DFT results

[r2SCAN] cubic Y3In [Pm-3m]: bulk modulus K = 49 GPa
[r2SCAN] rhombohedral CsLuTa2O7 [R3]: bulk modulus K = 24 GPa
[r2SCAN+rVV10] monoclinic LiNb(AsO4)2 [C2/m]: bulk modulus K = 41 GPa
[r2SCAN] monoclinic SrCeF6 [P2_1/m], non-spin-polarized: bulk modulus K = 70 GPa